Calculated properties

Crystal; Symmetry; System; Method; Result
Pa2AsON; P3m1; -; DFT-r2SCAN; "ε2 at 0.5 eV excluding the intraband (Drude) term 34; ε2 at 0.75 eV excluding the intraband (Drude) term 22; ε2 at 1 eV excluding the intraband (Drude) term 22; ε2 at 1.25 eV excluding the intraband (Drude) term 13; ε2 at 1.5 eV excluding the intraband (Drude) term 4.5; ε2 at 2 eV excluding the intraband (Drude) term 5.5"
C9H11NO3S; P-1; -; r2SCAN+rVV10 shifted to the HSE06 gap; "principal index of refraction at λ = 589 nm with vibration direction 19° from c 1.66; n(589 nm) at 34° from the b axis 1.78; 589 nm refractive index along an indicatrix axis inclined at 49° to a 1.81"
K2SiSe3; C2/m; -; r2SCAN+rVV10; E_form -1.1 eV atom⁻¹
tetragonal SnBaN₂; I-42d; -; DFT-r2SCAN; "shear modulus 34.8 GPa; Young's modulus 92.4 GPa; lateral contraction ratio ν 0.33; calculated density 6.36 g/cm3; inverse volume compressibility 79.4 GPa; universal anisotropy index A^U 1.9"
BaLu2O4; Cmcm; -; r2SCAN shifted to the HSE06 gap; "real part of the refractive index for E ∥ a at 589 nm 2.03; n (E ∥ b, λ = 589 nm) 2.01; refractive index n in the crystallographic c direction at λ = 589 nm 1.97"
monoclinic C₆H₉N₃O₅S; Cc; -; r2SCAN+rVV10; C46 1.2 GPa
orthorhombic Bi₂Co₂Zr₅; Cmce; -; DFT-r2SCAN; "dNN(Zr–Co) 2.65 Å; dNN(Zr–Bi) 3.08 Å"
cubic Ag₃Li₄KCl₁₂; Im-3; -; DFT-r2SCAN; E_form -1.3 eV atom⁻¹
orthorhombic Ir₃Rh₃Zr₂; Pmmm; -; DFT-r2SCAN; "shear modulus 144 GPa; Young's modulus 363 GPa; lateral contraction ratio ν 0.27; calculated density 14.5 g/cm3; inverse volume compressibility 259 GPa; universal anisotropy index A^U 0.43"
trigonal Hg₂PbCs₃Cl₉; P-3m1; -; r2SCAN+rVV10; "dNN(Hg–Cl) 2.64 Å; dNN(Pb–Cl) 2.79 Å; dNN(Cs–Cl) 3.77 Å"
monoclinic TiCrTlCl₆; C2/c; -; r2SCAN+U+rVV10; average volume per atom 27 Å³ per atom
tetragonal GaNb₄Ge; P4/mcc; -; DFT-r2SCAN; "electric field gradient Vzz at Nb -2.30 ×10²¹ V/m²; EFG asymmetry parameter η at the Nb site 0.88; Nb NQCC (absolute value) 17.8 MHz; maximum niobium nuclear quadrupole resonance (NQR) frequency 2.77 MHz; electric field gradient Vzz at Ga 7.13 ×10²¹ V/m²; EFG asymmetry parameter η at the Ga site 0.00"
rhombohedral PdCu₂NaCl₆; R-3; -; DFT-r2SCAN; average volume per atom 22 Å³ per atom
tetragonal OsZr₂Si₂; P4/mbm; -; DFT-r2SCAN; "ε1 at 633 nm 12; imaginary part of the dielectric function at 633 nm 23"
monoclinic NiMg₃Si₃; C2/m; -; DFT-r2SCAN; "reflectance (λ = 450 nm) 53 %; reflectance (λ = 550 nm) 45 %; reflectance (λ = 633 nm) 43 %; reflectance (λ = 650 nm) 43 %"
cubic SnPdNiY; F-43m; -; DFT-r2SCAN; "unscreened free-electron (Drude) plasma energy 4.12 eV; lowest plasmon energy 13.10 eV; quasi-static Q_LSPR (−ε1/ε2) at 633 nm 0.27; solar absorptance αs (opaque) 44 %; fraction of daylight transmitted by a 10-nm-thick film 34 %; average interband ε₂ between 800 and 2500 nm 31"
trigonal PuAgKCl₆; P-31c; -; r2SCAN+U; μ0M 0.16 T
monoclinic Fe₅Li₇O₁₂; C2; -; DFT-HSE06; computed VBM–CBM gap 1.7 eV
monoclinic EuCl₃·6H₂O; P2/c; -; r2SCAN+rVV10; "average QTAIM atomic volume of Eu 15.0 Å³; average QTAIM atomic volume of O 17.3 Å³; average QTAIM atomic volume of H 2.1 Å³; average QTAIM atomic volume of Cl 32.7 Å³"
tetragonal GaPtZr₄; P4/mcc; -; DFT-r2SCAN; "electric field gradient Vzz at Zr 6.86 ×10²¹ V/m²; EFG asymmetry parameter η at the Zr site 0.54; Zr NQCC (absolute value) 29.2 MHz; maximum zirconium nuclear quadrupole resonance (NQR) frequency 8.34 MHz; electric field gradient Vzz at Ga 6.88 ×10²¹ V/m²; EFG asymmetry parameter η at the Ga site 0.00"
triclinic SnLa₁₂Ge₄S₂₈; P1; -; DFT-r2SCAN; "slope of Eg versus pressure -2.4 meV/GPa; computed volumetric deformation potential of the energy gap 0.15 eV; inverse volume compressibility 61.8 GPa"
tetragonal PdIrTi₂; P4/mmm; 193Ir Mössbauer resonance; DFT-r2SCAN; Ir isomer shift relative to Ir metal 1.54 mm/s
orthorhombic NiZrH₃; Cmcm; -; DFT-r2SCAN; average interband ε₂ between 800 and 2500 nm 16
monoclinic C₁₂H₈Cl₂CuN₄; P2₁/c; -; DFT-HSE06; maximum absolute site-projected moment within Cu spheres 0.69 μ_B
HfTaAl6; P4/mmm; -; DFT-r2SCAN; Fermi-level density of states 0.20 per eV per atom
monoclinic Ga₂Pd₈B; C2/m; -; DFT-r2SCAN; "Pd 4d orbital occupancy per atom 9.3; occupied Pd 4d band centre relative to EF -2.89 eV; Ga 4s orbital occupancy per atom 1.2; occupied Ga 4s band centre relative to EF -7.01 eV; Ga 4p orbital occupancy per atom 2.0; occupied Ga 4p band centre relative to EF -3.80 eV"
tetragonal Pt₈Sc; I4/mmm; -; DFT-r2SCAN; "average partial charge on scandium by Bader partitioning 1.71 e; average partial charge on platinum by Bader partitioning -0.21 e"
orthorhombic Al₂Ru₃Ge; Cmmm; -; DFT-r2SCAN; ρλ along the worst axis 11.1 ×10⁻¹⁶ Ω m²
tetragonal Sn₄Pt₃IrLa₂; P-4m2; -; DFT-r2SCAN; calculated density 11.3 g/cm3
hexagonal Te₂Se; P6₃/mmc; -; r2SCAN+rVV10; "quasi-static Q_LSPR (−ε1/ε2) at 633 nm 1.5; solar absorptance αs (opaque) 19 %; fraction of daylight transmitted by a 10-nm-thick film 17 %; energy width ΔE of the hyperbolic window 0.00 eV; average interband ε₂ between 800 and 2500 nm 145"
tetragonal Al₈Fe₄Sr; I4/mmm; -; DFT-r2SCAN; "μ0M 0.48 T; spin polarization at the Fermi level -45 %"
rhombohedral Sc₈Ge₃Te₄S; R-3m; -; DFT-r2SCAN; "L* 68; CIELAB a* 5; CIELAB yellow-blue coordinate b* 1; C* value in CIELAB color space 5"